Calculated properties

| formula | symmetry | functional | remark | result |
|---|---|---|---|---|
| MnNb3P4 | P6_3/mmc, hexagonal | r²SCAN+rVV10 | - | largest atom-resolved magnetic moment 3.80 Bohr magnetons; μ_0M_s 0.00 T; magnitude of the spin polarization at the Fermi level 0.00 %; energetic preference for ferromagnetism over the lowest-lying alternative ordering -80 meV per magnetic atom |
| CoPdS2 | C2 | r2SCAN | - | largest atom-resolved magnetic moment 2.06 Bohr magnetons; μ_0M_s 0.00 T; magnitude of the spin polarization at the Fermi level 0.00 %; energetic preference for ferromagnetism over the lowest-lying alternative ordering -83.9 meV per magnetic atom |
| MnCoBO5 | P-1, triclinic | r²SCAN+U | the magnetic order is undecided | largest atom-resolved magnetic moment 2.53 Bohr magnetons; μ_0M_s 0.00 T; energetic preference for ferromagnetism over the lowest-lying alternative ordering -14 meV per magnetic atom |
| IrCrO6 | R-3, rhombohedral | r2SCAN | - | largest atom-resolved magnetic moment 0.77 Bohr magnetons; μ_0M_s 0.00 T; magnitude of the spin polarization at the Fermi level 0.00 %; energetic preference for ferromagnetism over the lowest-lying alternative ordering -6 meV per magnetic atom |
| CoCa2O4 | Fddd, orthorhombic | PBE0 | - | largest atom-resolved magnetic moment 3.09 Bohr magnetons; μ_0M_s 0.00 T; energetic preference for ferromagnetism over the lowest-lying alternative ordering -18 meV per magnetic atom |
| Ti2O3 | Immm, orthorhombic | r²SCAN+U | - | largest atom-resolved magnetic moment 0.64 Bohr magnetons; μ_0M_s 0.00 T |
| GaMn2Mg | I4/mmm, tetragonal | r2SCAN | - | largest atom-resolved magnetic moment 3.84 Bohr magnetons; μ_0M_s 0.00 T; magnitude of the spin polarization at the Fermi level 0.00 %; energetic preference for ferromagnetism over the lowest-lying alternative ordering -13 meV per magnetic atom |
| CrAuCuO5 | Cmmm, orthorhombic | r²SCAN+U | the magnetic order is undecided | largest atom-resolved magnetic moment 2.05 Bohr magnetons; μ_0M_s 0.29 T; magnitude of the spin polarization at the Fermi level 54 %; energetic preference for ferromagnetism over the lowest-lying alternative ordering 7 meV per magnetic atom |
| W2TiO7 | P-1, triclinic | HSE06+D3 | the magnetic order is undecided | largest atom-resolved magnetic moment 0.85 Bohr magnetons; μ_0M_s 0.21 T; energetic preference for ferromagnetism over the lowest-lying alternative ordering 0.0 meV per magnetic atom |
| Mn6O6TeF6 | R-3 | r2SCAN | - | largest atom-resolved magnetic moment 4.16 Bohr magnetons; μ_0M_s 0.00 T; energetic preference for ferromagnetism over the lowest-lying alternative ordering -22 meV per magnetic atom |
| Zn3V2N5 | Cmc21 | r2SCAN | - | largest atom-resolved magnetic moment 0.56 Bohr magnetons; μ_0M_s 0.00 T; energetic preference for ferromagnetism over the lowest-lying alternative ordering -7 meV per magnetic atom |
| V2SiO6 | Pnma, orthorhombic | r²SCAN+U | - | largest atom-resolved magnetic moment 0.75 Bohr magnetons; μ_0M_s 0.00 T; energetic preference for ferromagnetism over the lowest-lying alternative ordering -16 meV per magnetic atom |
| IrBiYO5 | P-1, triclinic | r²SCAN+rVV10 | the magnetic order is undecided | largest atom-resolved magnetic moment 0.09 Bohr magnetons; μ_0M_s 0.02 T; magnitude of the spin polarization at the Fermi level 35 %; energetic preference for ferromagnetism over the lowest-lying alternative ordering 0.0 meV per magnetic atom |
| V2BaOTe2 | P4/mmm, tetragonal | r²SCAN+rVV10 | - | largest atom-resolved magnetic moment 1.93 Bohr magnetons; μ_0M_s 0.00 T; energetic preference for ferromagnetism over the lowest-lying alternative ordering -297 meV per magnetic atom |
| Ni2Na3O6 | C2/m, monoclinic | r2SCAN | - | largest atom-resolved magnetic moment 0.13 Bohr magnetons; μ_0M_s 0.10 T; energetic preference for ferromagnetism over the lowest-lying alternative ordering 35 meV per magnetic atom |
| Fe5O8 | Pmna | r²SCAN+U | - | largest atom-resolved magnetic moment 3.88 Bohr magnetons; μ_0M_s 0.32 T; energetic preference for ferromagnetism over the lowest-lying alternative ordering -253 meV per magnetic atom |
| Ni2Cu3LiGe2S8 | P2, monoclinic | r2SCAN | - | largest atom-resolved magnetic moment 1.29 Bohr magnetons; μ_0M_s 0.00 T; energetic preference for ferromagnetism over the lowest-lying alternative ordering -20.6 meV per magnetic atom |
| NbHf2Co2N5 | Cmc2_1, orthorhombic | r2SCAN | - | largest atom-resolved magnetic moment 1.93 Bohr magnetons; μ_0M_s 0.00 T; energetic preference for ferromagnetism over the lowest-lying alternative ordering -43 meV per magnetic atom |
| GaCo4 | R-3m, rhombohedral | r2SCAN | - | largest atom-resolved magnetic moment 2.00 Bohr magnetons; μ_0M_s 1.45 T; magnitude of the spin polarization at the Fermi level 58 %; energetic preference for ferromagnetism over the lowest-lying alternative ordering 97 meV per magnetic atom |
| EuNi3N3 | R-3 | r2SCAN | the magnetic order is undecided | largest atom-resolved magnetic moment 6.89 Bohr magnetons; μ_0M_s 0.46 T; magnitude of the spin polarization at the Fermi level 36 %; energetic preference for ferromagnetism over the lowest-lying alternative ordering 0.0 meV per magnetic atom |
| Mn3AlAs3 | Cm | r²SCAN+rVV10 | - | largest atom-resolved magnetic moment 4.08 Bohr magnetons; μ_0M_s 0.00 T; magnitude of the spin polarization at the Fermi level 0.00 %; energetic preference for ferromagnetism over the lowest-lying alternative ordering -103 meV per magnetic atom |
| IrIn2O5 | P2_1/c, monoclinic | r2SCAN | the magnetic order is undecided | largest atom-resolved magnetic moment 0.45 Bohr magnetons; μ_0M_s 0.13 T; magnitude of the spin polarization at the Fermi level 99 %; energetic preference for ferromagnetism over the lowest-lying alternative ordering 0.0 meV per magnetic atom |
| CrInZn2S5 | P3m1, trigonal | r²SCAN+rVV10 | - | largest atom-resolved magnetic moment 2.82 Bohr magnetons; μ_0M_s 0.00 T; energetic preference for ferromagnetism over the lowest-lying alternative ordering -8 meV per magnetic atom |
| VSn2O6 | P2_1/c, monoclinic | r²SCAN+U+rVV10 | the magnetic order is undecided | largest atom-resolved magnetic moment 0.84 Bohr magnetons; μ_0M_s 0.12 T; energetic preference for ferromagnetism over the lowest-lying alternative ordering 0.0 meV per magnetic atom |